Computed values

antiferrodistortive SrTiO3, substitutional nickel on the titanium site, charge -1, spin 1/2, about C1 symmetry, nucleus: Ni with 6 O at 1.90 to 2.06 Å, part of the defect and with the most spin
functional: DFT-HSE06
remark: transition-metal guests' couplings missed their lab check; much of the isotropic part may be the PAW potential's error; some of the distortion may be the host's own; the orbital term is left out, and may be large
isotropic ⁶¹Ni hyperfine coupling a: 50.4 MHz

CH3CH(CH3)OH adsorbed on Ru(0001) precovered with 5.9 CH3 per nm², 1.02 nm² cell
functional: rev-vdW-DF2
shortest bond from adsorbate O to surface Ru: 2.37 Å
longest C-C bond length within the adsorbate: 1.52 Å
C-O bond length within the adsorbate: 1.46 Å

amorphous ternary oxide containing indium and gallium in a mole ratio of 1 to 2, O atom (of a hydroxyl; neighbours In at 2.16 Å (which has 6 O), In at 2.20 Å (5 O), Ga at 2.26 Å (6 O); H at 0.989 Å; 0.99 Å from the defect) at interstitial H (charge +1; as a hydroxyl; nearest metals Ga at 2.3 Å, In at 2.5 Å, In at 2.5 Å, Ga at 2.7 Å and Ga at 2.9 Å), smeared by 1 eV, energy axis anchored to the peak position measured for ZnO
functional: r2SCAN with half a core hole
remark: such values missed their lab check; a learned potential made the glass
onset of the O K-edge absorption (where the cross-section reaches 0.25 Mb): 533.32 eV
centroid of the O K-edge absorption (over 528 to 548 eV): 540.05 eV
peak energy of the O K-edge absorption (1st of 2 peaks): 534.8 eV
peak energy of the O K-edge absorption (2nd of 2 peaks): 540.4 eV

hydroxylated α-Al2O3(1-102) (4.1 terminal OH/nm², 4.1 bridging OH/nm²), C atom (in C2H5S; bonded to 3 H and C) of reacted EtSH (split into C2H5S (on Al) and H (on O)), adsorbate coverage of 0.82 per nm²
functional: PBEsol ΔSCF on r2SCAN+rVV10 geometries
remark: its lab check passed, but had no case like this; other products may be lower
core-level C 1s binding energy (from the vacuum level of the adsorbate-free surface, calibrated to one measured line): 289.76 eV

H2* dissociation to 2 H* on RhAl(110) (Al/Rh termination, 6.9 Cl/nm² precoverage), cell cross-section 1.01 nm^2
functional: harmonic transition-state theory on rev-vdW-DF2
remark: this method missed its lab check on clean surfaces' barriers
log10 of the forward rate constant in s⁻¹ (200 °C): 12.9
log10 of the forward rate constant in s⁻¹ (300 °C): 13.0
log10 of the forward rate constant in s⁻¹ (400 °C): 13.0
log10 of the backward rate constant in s⁻¹ (300 °C, per site at unit coverages): 10.7

amorphous ternary oxide containing gallium and zinc in a mole ratio of 1 to 2, O atom (bonded to 3 Zn; 3.08 Å from the defect) at an O vacancy (charge +2; the missing O was bonded to 1 Ga and 3 Zn; nearest metals Zn at 2.5 Å, Zn at 2.7 Å, Zn at 2.8 Å, Zn at 2.9 Å and Ga at 3.0 Å)
functional: HSE06 on r2SCAN geometries
remark: such values missed their lab check; a learned potential made the glass; includes a lasting rearrangement of the glass
quadrupole coupling C_Q of ¹⁷O: 4.40 MHz

the reaction Al(acac)(CH3)* → Al(acac)* + CH3* on Al/Ru-terminated RuAl(110), acac: acetylacetonate
functional: rev-vdW-DF2
remark: this method puts whole depositions too far uphill
reaction energy (each species adsorbed separately): 0.44 eV

surface step SiICH3* → CH3* + SiI* on molybdenum/silicon-terminated tetragonal MoSi2(110)
functional: r2SCAN+rVV10//rev-vdW-DF2
remark: not checked against measurements
reaction energy (each species adsorbed separately): 0.34 eV

monoclinic (P21/c) ZrO2, clamped to the polar phase's (011) plane at -1% biaxial strain, in its own lowest orientation
functional: DFT (LDA)
remark: not checked against measurements
energy relative to the polar Pca21 film: 23.2 meV per formula unit

HfZrO4 (space group Pc, No. 7), substitutional iron on the hafnium site, total spin moment of 5 μB in the -1 charge state and 4 μB in the -2 charge state
functional: DFT-HSE06
remark: the host also self-traps holes; such barriers missed their lab check, and real ones can be far lower
classical capture barrier from the configuration-coordinate curves (hole capture at charge -2): 1.66 eV
Marcus capture barrier (hole capture at charge -2): 1.45 eV

AlMe2(OiPr) adsorbed on amorphous HfO2 with 6.7 F per nm², molecular adsorbate, areal density 0.84 nm⁻²
functional: rev-vdW-DF2//r2SCAN+rVV10
remark: not checked against measurements; one small patch, and a learned potential made the glass; counts from the monomer, though the vapour can be largely dimers; the surface is metastable, as it has a lower form
adsorption energy (negative if bound): -2.39 eV

ZnO (space group P6_3mc, No. 186), Zn-site Mn at an IDB* on the (10-10) plane, defect charge of 0
functional: DFT-r2SCAN
magnetic moment of Mn (on the site nearest the fault plane): 4.47 μB
magnetic moment of Mn (far from the fault): 4.47 μB

gas-phase dissociation BMe3(NHMe2)⁺ → BMe2(NHMe2) + CH3⁺
functional: ωB97M-V//ωB97X-D3(BJ)
remark: not checked against measurements
dissociation energy at 0 K: 5.72 eV

amorphous ternary oxide containing indium and zinc in a mole ratio of 1 to 3, Zn atom (bonded to 4 O; 3.67 Å from the defect) at an O vacancy holding one H (charge +1; as H on metal; the missing O was bonded to 4 Zn; nearest metals Zn at 1.9 Å, Zn at 2.0 Å, Zn at 2.1 Å, Zn at 2.7 Å and Zn at 3.4 Å)
functional: DFT-r2SCAN
remark: not checked against measurements; a learned potential made the glass; without the cell's charged background, about 0.2 eV higher per unit of positive charge; with the core hole its sign may differ
initial-state Zn 1s binding-energy shift (relative to its element's mean in the defect-free film): -0.27 eV
initial-state Zn 1s binding-energy shift (relative to the same atom without the defect): 0.04 eV

V2AlC (space group P6_3/mmc, No. 194), tantalum diffusion via vacancies, substituting for Al, as a complex with a vacant Al site
functional: DFT-r2SCAN
remark: this method missed its lab check
activation energy of diffusion at a fixed vacancy concentration: 1.35 eV

one Se atom on free-standing graphene with a trivacancy
functional: transition-state theory on r2SCAN+rVV10
remark: not checked against measurements; bonds of the sheet break open; only between two bound sites, not for getting free; assumes that the spin changes freely; rough, by a factor of ten or more; no tunnelling
log10 of the rate of crossing the barrier through the sheet in s⁻¹ (from where it lands, 25 °C): -2.8
log10 of the prefactor for crossing the barrier through the sheet in s⁻¹ (from where it lands, 25 °C): 12.7
log10 of the rate of crossing the barrier through the sheet in s⁻¹ (from where it lands, 400 °C): 5.8
log10 of the prefactor for crossing the barrier through the sheet in s⁻¹ (from where it lands, 400 °C): 12.7

dissociation of adsorbed HCO into adsorbed CH and O on Ir(100)
functional: harmonic transition-state theory on rev-vdW-DF2
remark: this method missed its lab check on barriers
log10 of the forward rate constant in s⁻¹ (200 °C): 6.6
log10 of the forward rate constant in s⁻¹ (300 °C): 7.7
log10 of the forward rate constant in s⁻¹ (400 °C): 8.5
log10 of the backward rate constant in s⁻¹ (300 °C, per site at unit coverages): 4.6

alpha-quartz SiO2 (space group P3221), Ag on Si's site, net spin 1 μB at charge -2 and 0 μB at charge -3, in a metastable form at charge -3
functional: DD-r2SCAN
remark: an unsure charge correction; one vibration describes it poorly; such barriers missed their lab check, and real ones can be far lower
classical capture barrier from the configuration-coordinate curves (electron capture at charge -2): 0.40 eV
Marcus capture barrier (electron capture at charge -2): 0.06 eV

Si-Si bond cleavage in SiF3-SiH2OH (a cluster model of silicon) by F⁻ in aqueous solution, 3 additional explicit H₂O, etchant at 1 mol L⁻¹, associative reaction path
functional: ωB97M-V/SMD//B3LYP-D4
remark: this method missed its lab check
gas-phase electronic part of the Gibbs energy barrier at 25 °C: 106.7 kJ/mol
continuum solvation part of the Gibbs energy barrier at 25 °C: -32.0 kJ/mol
zero-point part of the Gibbs energy barrier at 25 °C: 0.3 kJ/mol
thermal enthalpy part of the Gibbs energy barrier at 25 °C: -4.9 kJ/mol
entropic (-TΔS) part of the Gibbs energy barrier at 25 °C: 9.7 kJ/mol

the third transition state in the aqueous cleavage of the In-As bond of In(OH)2(H2O)-AsH2 (a cluster model of InAs) by HF, 6 further explicit waters, etchant at 1 mol/L, a path on which the metal first binds the new group; at this point: In-As breaks
functional: ωB97M-V/SMD//B3LYP-D4
In-As Wiberg bond order (bond to the leaving group): 0.10
intrinsic atomic orbital charge on the central In: 1.58 e
intrinsic atomic orbital charge on the leaving As: 0.13 e

bare Si0.5Ge0.5(100), with buckled dimers (p(2×2)), O atom (bonded to Mo, and to Si of the surface) of intact adsorbed MoO2Cl2, coverage 0.82 per nm²
functional: r2SCAN ΔSCF on r2SCAN+rVV10 geometries
remark: not checked against measurements; one random arrangement of the alloy; at best metastable, as a reacted form is lower; less sure, as electrons probably drifted into a level that the hole pulls down
core-level O 1s binding-energy shift (relative to O bonded to Mo in gaseous MoO2Cl2): -2.35 eV
final-state (screening) part of the O 1s shift (relative to O bonded to Mo in gaseous MoO2Cl2): -2.46 eV

splitting of the silicon model compound Si(SiH3)3-SiH3 at the Si-Si bond by the NH2O⁻ anion in water, 3 additional explicit H₂O, etchant at 1 mol L⁻¹, associative reaction path
functional: PBE0-D3(BJ)/SMD//B3LYP-D4
remark: this method missed its lab check
Gibbs energy of the reactant complex relative to the separated reactants (25 °C): 31.7 kJ/mol
Gibbs energy of the first transition state relative to the separated reactants (Si-O forms, 25 °C): 39.7 kJ/mol
Gibbs energy of the first intermediate relative to the separated reactants (adduct, 25 °C): 25.0 kJ/mol
Gibbs energy of the second transition state relative to the separated reactants (Si-Si breaks, 25 °C): 94.0 kJ/mol
Gibbs energy of the second intermediate relative to the separated reactants (with the bond broken and a new group on the center, 25 °C): 72.6 kJ/mol
Gibbs energy of the third transition state relative to the separated reactants (H transfer, 25 °C): 99.2 kJ/mol

GaAl3P4 (space group P-43m), Gd on Al's site, an ordered alloy
functional: DD-RSH-CAM
only stable charge: 0.00 e

4-layer GaSe with AbbA CaaC AbbA BaaB stacking, bottom-up stacking notation, uppercase anions
functional: rev-vdW-DF2 with spin-orbit coupling
remark: not checked against measurements
calculated band gap: 1.01 eV

wurtzite AlN (space group P6_3mc, No. 186), boron–gallium defect pair (B_Al–Ga_Al), charge +1, spin 1/2, about C1 symmetry, nucleus: B with 3 N at 1.52 to 1.53 Å, part of the defect, 2.7 Å from the atom with the most spin
functional: DFT-HSE06
quadrupole coupling eQVzz/h of ¹¹B: 3.73 MHz
field-gradient asymmetry η: 0.02
net spin on the atom (in its Voronoi cell): 0.002 electrons
net p spin on the atom (in its PAW sphere): -0.005 electrons

reaction N2O* → N2* + O* on Rh(111) precovered with 1.3 hfac per nm², 1.57 nm² cell, hfac: hexafluoroacetylacetonate
functional: harmonic transition-state theory on RPBE//rev-vdW-DF2
remark: the reactant is unbound in this method, so this means little
log10 of the forward rate constant in s⁻¹ (200 °C): 12.2
log10 of the forward rate constant in s⁻¹ (300 °C): 12.3
log10 of the forward rate constant in s⁻¹ (400 °C): 12.5

reaction Al(iPr-amd)(CH3)2* → Al(iPr-amd)(CH3)* + CH3* on Al-terminated Ni2Al3(10-11), iPr-amd: N,N'-diisopropylacetamidinate
functional: rev-vdW-DF2
remark: this method puts whole depositions too far uphill
reaction energy (each species adsorbed separately): -0.87 eV

the reaction Co(tmeda)Cl2* → Co(tmeda)Cl* + Cl* on Co(0001), tmeda: tetramethylethylenediamine
functional: optB88-vdW//rev-vdW-DF2
remark: this method puts whole depositions too far uphill; a bond is so stretched that an adsorbate may be little more than its pieces; a pose with a barely broken bond is lower
reaction energy (each species adsorbed separately): -0.05 eV

Ga on Hf's site near the interface of amorphous HfO2 on amorphous InGaZn4O7, 1.0 Å into the amorphous HfO2 from interface 1, at a site bonded to 7 O
functional: TASK
remark: one site in one model; shallow levels aren't counted; includes a wider rearrangement of the stack
stable charge with the Fermi level at the VBM of amorphous InGaZn4O7: 1 e
stable charge with the Fermi level at the CBM of amorphous InGaZn4O7: -1 e

a single Zn adatom on Si(111), with one Cl on each top Si atom
functional: DFT-PBEsol
remark: the same calculation in r2SCAN+rVV10 missed its lab check on metal adatoms
adsorption energy from the free atom (negative if bound): -0.048 eV

Nb (space group Im-3m, No. 229), interstitial manganese (Mn_i) diffusion
functional: RPBE on r2SCAN geometries
magnetic moment of Mn (at the transition state): 0 μB

amorphous In-Ga-Zn-O (In:Ga:Zn = 1:1:2), O atom (neighbours Ga at 1.83 Å (which has 4 O), Ga at 1.85 Å (4 O), Zn at 2.14 Å (4 O); 3.19 Å from the defect) at an O vacancy (charge 0; the missing O was bonded to 1 In and 2 Zn; nearest metals Zn at 1.9 Å, Zn at 2.0 Å, Ga at 2.7 Å, In at 2.7 Å and Zn at 3.5 Å)
functional: r2SCAN with half a core hole
remark: such values missed their lab check; a learned potential made the glass
shift of the onset of the O K-edge absorption (relative to the same atom without the defect): 0.39 eV
shift of the centroid of the O K-edge absorption (relative to the same atom without the defect): 0.22 eV